Computed values

Within PET-OMat-S (machine-learned potential), cubic BaZrO3 (Pm-3m) (at 8 GPa, started as Amm2) is found to have an enthalpy difference with respect to the Pm-3m structure of -0.67 meV atom⁻¹. Within LDA, lanthanum aluminate (I4/mcm, tetragonal) (at 9 GPa) is found to have an enthalpy difference with respect to the Pm-3m structure of -1.43 meV atom⁻¹.